Cl–Sb pair (neutral atoms, isolated), lowest state found, positive when the dipole vector (− to +) points toward Sb
functional: scalar-relativistic r²SCAN
μ at 1.2 Å separation: -2.46 D
μ at 1.3 Å separation: -2.63 D
μ at 1.4 Å separation: -2.57 D
μ at 1.5 Å separation: -2.34 D
μ at 1.6 Å separation: -1.98 D
μ at 1.8 Å separation: -1.06 D